Simulation summary

Task: estimate the Boltzmann equation in r²SCAN, with P's mass set to 181 result for LiCs<sub>2</sub>PS<sub>4</sub> in C2/c (temperature: 300, mass of: P, mass: 181.0).
Answer: r2SCAN Boltzmann-transport lattice thermal conductivity κ<sub>lat</sub> at 300 K, averaged over x, y and z, with the mass of one element artificially changed 0.58 W/(m K), largest principal value of the r2SCAN BTE lattice thermal conductivity tensor at 300 K with the mass of one element artificially altered 0.75 W/(m K), lattice thermal conductivity along the least conductive direction at 300 K (BTE, r2SCAN, one element's atomic mass modified) 0.43 W/(m K), r2SCAN-BTE phonon thermal conductivity anisotropy factor (highest/lowest direction) at 300 K after changing the atomic mass of one element 1.77, r2SCAN BTE isotope-pure κ<sub>ph</sub> at T = 300 K, averaged over directions, with one element assigned a different mass 0.59 W/(m K) and mean relative phonon linewidth at 300 K (BTE, r2SCAN, one element's mass changed) 4.9 %

Task: estimate the Boltzmann equation in r²SCAN, with Y's mass set to 175 result for Al<sub>2</sub>YLuO<sub>6</sub> in Pmc2<sub>1</sub> (temperature: 300, grain: 20, mass of: Y, mass: 175.0).
Answer: r2SCAN Boltzmann-transport lattice thermal conductivity κ<sub>lat</sub> at 300 K, averaged over x, y and z, with the mass of one element artificially changed 10.99 W/(m K), largest principal value of the r2SCAN BTE lattice thermal conductivity tensor at 300 K with the mass of one element artificially altered 11.98 W/(m K), lattice thermal conductivity along the least conductive direction at 300 K (BTE, r2SCAN, one element's atomic mass modified) 9.73 W/(m K), r2SCAN-BTE phonon thermal conductivity anisotropy factor (highest/lowest direction) at 300 K after changing the atomic mass of one element 1.23, r2SCAN BTE isotope-pure κ<sub>ph</sub> at T = 300 K, averaged over directions, with one element assigned a different mass 11.02 W/(m K) and mean relative phonon linewidth at 300 K (BTE, r2SCAN, one element's mass changed) 1.5 %

Task: estimate the Boltzmann equation in r²SCAN, with P's mass set to 75 result for OsPTe in P21/c (temperature: 300, mass of: P, mass: 75.0).
Answer: r2SCAN Boltzmann-transport lattice thermal conductivity κ<sub>lat</sub> at 300 K, averaged over x, y and z, with the mass of one element artificially changed 25.74 W/(m K), largest principal value of the r2SCAN BTE lattice thermal conductivity tensor at 300 K with the mass of one element artificially altered 28.46 W/(m K), lattice thermal conductivity along the least conductive direction at 300 K (BTE, r2SCAN, one element's atomic mass modified) 23.24 W/(m K), r2SCAN-BTE phonon thermal conductivity anisotropy factor (highest/lowest direction) at 300 K after changing the atomic mass of one element 1.22, r2SCAN BTE isotope-pure κ<sub>ph</sub> at T = 300 K, averaged over directions, with one element assigned a different mass 27.59 W/(m K) and mean relative phonon linewidth at 300 K (BTE, r2SCAN, one element's mass changed) 0.2 %

Task: estimate the Boltzmann equation in r²SCAN, with Sr's mass set to 137.3 result for ordered Ba<sub>0.75</sub>Sr<sub>0.25</sub>B<sub>2</sub>S<sub>4</sub> in P422 (temperature: 300, mass of: Sr, mass: 137.3).
Answer: r2SCAN Boltzmann-transport lattice thermal conductivity κ<sub>lat</sub> at 300 K, averaged over x, y and z, with the mass of one element artificially changed 7.86 W/(m K), largest principal value of the r2SCAN BTE lattice thermal conductivity tensor at 300 K with the mass of one element artificially altered 18.63 W/(m K), lattice thermal conductivity along the least conductive direction at 300 K (BTE, r2SCAN, one element's atomic mass modified) 2.48 W/(m K), r2SCAN-BTE phonon thermal conductivity anisotropy factor (highest/lowest direction) at 300 K after changing the atomic mass of one element 7.50, r2SCAN BTE isotope-pure κ<sub>ph</sub> at T = 300 K, averaged over directions, with one element assigned a different mass 8.25 W/(m K) and mean relative phonon linewidth at 300 K (BTE, r2SCAN, one element's mass changed) 1.6 %

Task: estimate the Boltzmann equation in r²SCAN, with Ac's mass set to 139 result for Al<sub>2</sub>AcLaO<sub>6</sub> in Fm-3m (temperature: 300, grain: 20, mass of: Ac, mass: 139.0).
Answer: r2SCAN Boltzmann-transport lattice thermal conductivity κ<sub>lat</sub> at 300 K, averaged over x, y and z, with the mass of one element artificially changed 9.01 W/(m K), largest principal value of the r2SCAN BTE lattice thermal conductivity tensor at 300 K with the mass of one element artificially altered 9.01 W/(m K), lattice thermal conductivity along the least conductive direction at 300 K (BTE, r2SCAN, one element's atomic mass modified) 9.01 W/(m K), r2SCAN-BTE phonon thermal conductivity anisotropy factor (highest/lowest direction) at 300 K after changing the atomic mass of one element 1.00, r2SCAN BTE isotope-pure κ<sub>ph</sub> at T = 300 K, averaged over directions, with one element assigned a different mass 9.06 W/(m K) and mean relative phonon linewidth at 300 K (BTE, r2SCAN, one element's mass changed) 2.2 %

Task: estimate the Boltzmann equation in r²SCAN, with Ca's mass set to 173 result for CaTh(PO<sub>4</sub>)<sub>2</sub> (calcium thorium phosphate) in Pc (temperature: 300, mass of: Ca, mass: 173.0).
Answer: r2SCAN Boltzmann-transport lattice thermal conductivity κ<sub>lat</sub> at 300 K, averaged over x, y and z, with the mass of one element artificially changed 2.10 W/(m K), largest principal value of the r2SCAN BTE lattice thermal conductivity tensor at 300 K with the mass of one element artificially altered 2.52 W/(m K), lattice thermal conductivity along the least conductive direction at 300 K (BTE, r2SCAN, one element's atomic mass modified) 1.72 W/(m K), r2SCAN-BTE phonon thermal conductivity anisotropy factor (highest/lowest direction) at 300 K after changing the atomic mass of one element 1.47, r2SCAN BTE isotope-pure κ<sub>ph</sub> at T = 300 K, averaged over directions, with one element assigned a different mass 2.11 W/(m K) and mean relative phonon linewidth at 300 K (BTE, r2SCAN, one element's mass changed) 2.3 %

Q: What does Boltzmann equation in r²SCAN, with Te's mass set to 79 give for AgTbTe<sub>2</sub> in P2<sub>1</sub>2<sub>1</sub>2<sub>1</sub> (temperature: 300, mass of: Te, mass: 79.0)?
A: The r2SCAN Boltzmann-transport lattice thermal conductivity κ<sub>lat</sub> at 300 K, averaged over x, y and z, with the mass of one element artificially changed is 0.74 W/(m K), the largest principal value of the r2SCAN BTE lattice thermal conductivity tensor at 300 K with the mass of one element artificially altered is 0.77 W/(m K), the lattice thermal conductivity along the least conductive direction at 300 K (BTE, r2SCAN, one element's atomic mass modified) is 0.70 W/(m K), the r2SCAN-BTE phonon thermal conductivity anisotropy factor (highest/lowest direction) at 300 K after changing the atomic mass of one element is 1.09, the r2SCAN BTE isotope-pure κ<sub>ph</sub> at T = 300 K, averaged over directions, with one element assigned a different mass is 0.75 W/(m K) and the mean relative phonon linewidth at 300 K (BTE, r2SCAN, one element's mass changed) is 5.7 %.